crystal, case, method, remark, thermochemical threshold energy at 0 K [eV]
reaction WI6(g) + e⁻ → WI5⁺(g) + I(g) + 2e⁻, -, ωB97M-V//ωB97X-D3(BJ), not checked against measurements; a ground state's spin is unsure; the neutral has a lower form, 8.40
the gas-phase dissociative ionization e⁻ + TaH2Cl → TaH2⁺ + Cl + 2 e⁻, -, B2GP-PLYP-D3(BJ)//ωB97X-D3(BJ), not checked against measurements, 12.60
gas-phase reaction e + CrO2Br2 → CrOBr2 + O⁺ + 2e, -, B2GP-PLYP-D3(BJ)//ωB97X-D3(BJ), not checked against measurements; the double hybrid and the other functionals disagree; spin-contaminated, 19.71
gas-phase reaction e + HfBr2 → HfBr + Br⁺ + 2e, -, PBE0-D3(BJ)//ωB97X-D3(BJ), "not checked against measurements; includes a large, rough spin-orbit shift", 16.38
reaction CoCl(CO)(g) + e⁻ → CoCl⁻(g) + CO⁺(g) + e⁻, -, r²SCAN-D4//ωB97X-D3(BJ), not checked against measurements, 14.60
the gas-phase dissociative electron attachment e⁻ + MoHF5 → MoHF4 + F⁻, -, ωB97M-V//ωB97X-D3(BJ), not checked against measurements, -0.07
gas-phase dissociative ionization e⁻ + TiCl3(NHMe) → TiCl3⁺ + NHMe + 2 e⁻, -, B2GP-PLYP-D3(BJ)//ωB97X-D3(BJ), not checked against measurements, 12.22
gas-phase dissociative ionization e⁻ + SiF2(NHMe) → SiF(NHMe) + F⁺ + 2 e⁻, -, ωB97M-V//ωB97X-D3(BJ), not checked against measurements, 21.75
gas-phase dissociative ionization e⁻ + Al(SiMe3)Cl → Al(SiMe3)⁺ + Cl + 2 e⁻, -, PBE0-D3(BJ)//ωB97X-D3(BJ), not checked against measurements, 10.56
the gas-phase dissociative electron attachment e⁻ + Ga(CH2SiMe3)Cl2 → Ga(CH2SiMe3)Cl + Cl⁻, -, r²SCAN-D4//ωB97X-D3(BJ), not checked against measurements, 0.76
gas-phase dissociative ionization e⁻ + i-C3F7I → i-C3F7 + I⁺ + 2 e⁻, parent molecule: heptafluoro-2-iodopropane, ωB97M-V//ωB97X-D3(BJ), -, 12.41
Cl atom elimination from SeCl2 upon gas-phase electron capture to leave the SeCl⁻ anion, -, CCSD(T)//ωB97X-D3(BJ), not checked against measurements, -0.01
gas-phase dissociative electron attachment e⁻ + BCl(OEt) → BCl⁻ + OEt, -, CCSD(T)//ωB97X-D3(BJ), not checked against measurements; a structure keeps a stray imaginary mode, 4.16
gas-phase dissociative electron attachment e⁻ + SnH2(PMe3) → SnH(PMe3) + H⁻, -, CCSD(T)//ωB97X-D3(BJ), not checked against measurements, 1.98
gas-phase dissociative electron attachment e⁻ + AlH(SiMe3) → AlH⁻ + SiMe3, -, ωB97M-V//ωB97X-D3(BJ), not checked against measurements, 1.33
reaction SiCl2(AsH3)(g) + e⁻ → SiCl2⁻(g) + AsH3(g), -, CCSD(T)//ωB97X-D3(BJ), not checked against measurements, -1.03
the gas-phase ion-pair formation e⁻ + CH2=CMeCOOMe → CH3C(CH2)C(O)OCH2⁺ + H⁻ + e⁻, parent molecule: methyl methacrylate, r²SCAN-D4//ωB97X-D3(BJ), not checked against measurements, 10.45
the gas-phase dissociative ionization e⁻ + YCl2(NCO) → YCl2 + NCO⁺ + 2 e⁻, -, r²SCAN-D4//ωB97X-D3(BJ), not checked against measurements, 16.95
the gas-phase ion-pair formation e⁻ + SiBrI → SiI⁺ + Br⁻ + e⁻, -, r²SCAN-D4//ωB97X-D3(BJ), not checked against measurements, 7.66
H atom elimination from SnHCl2 upon gas-phase electron capture to leave the SnCl2⁻ anion, -, ωB97M-V//ωB97X-D3(BJ), not checked against measurements, -0.55
gas-phase DEA channel AlCl2(OSiH3) + e⁻ → AlCl2 + SiH3O⁻, -, ωB97M-V//ωB97X-D3(BJ), not checked against measurements, 2.54
polar dissociation of an isolated LuF2 molecule to LuF⁺ and F⁻ by electron impact, -, r²SCAN-D4//ωB97X-D3(BJ), not checked against measurements, 9.80
the gas-phase dissociative electron attachment e⁻ + InH(OH)2 → InH(OH)⁻ + OH, -, CCSD(T)//ωB97X-D3(BJ), not checked against measurements, 2.05
the gas-phase dissociative ionization e⁻ + TiF4(PH3) → TiF4⁺ + PH3 + 2 e⁻, -, r²SCAN-D4//ωB97X-D3(BJ), not checked against measurements, 14.53
the gas-phase dissociative electron attachment e⁻ + CuCl(NH2) → Cu(NH2)⁻ + Cl, -, r²SCAN-D4//ωB97X-D3(BJ), not checked against measurements; the double hybrid and the other functionals disagree, 3.15
the gas-phase dissociative electron attachment e⁻ + MoCp2H → MoCpH⁻ + Cp, -, B2GP-PLYP-D3(BJ)//ωB97X-D3(BJ), not checked against measurements, 4.51
the gas-phase ion-pair formation e⁻ + TeBr2 → TeBr⁺ + Br⁻ + e⁻, -, PBE0-D3(BJ)//ωB97X-D3(BJ), not checked against measurements, 7.48
O atom elimination from RuO2Br2 upon gas-phase electron capture to leave the RuOBr2⁻ anion, -, CCSD(T)//ωB97X-D3(BJ), not checked against measurements; a large triples correction, 1.03
reaction CHCl(g) + e⁻ → CCl⁺(g) + H(g) + 2e⁻, -, ωB97M-V//ωB97X-D3(BJ), a ground state's spin is unsure, 12.16
dissociative electron attachment to gas-phase Zr(SH)2 yielding rearranged Zr(SH)⁻ and SH, -, r²SCAN-D4//ωB97X-D3(BJ), not checked against measurements; a ground state's spin is unsure, 1.46
gas-phase dissociative ionization e⁻ + Ni(CO)3(CNMe) → Ni(CO)2(CNMe)⁺ + CO + 2 e⁻, CNMe: methyl isocyanide, PBE0-D3(BJ)//ωB97X-D3(BJ), not checked against measurements; the double hybrid and the other functionals disagree, 7.89
gas-phase dissociative ionization e⁻ + SiH(NMe2) → Si(NMe2) + H⁺ + 2 e⁻, -, r²SCAN-D4//ωB97X-D3(BJ), not checked against measurements, 16.67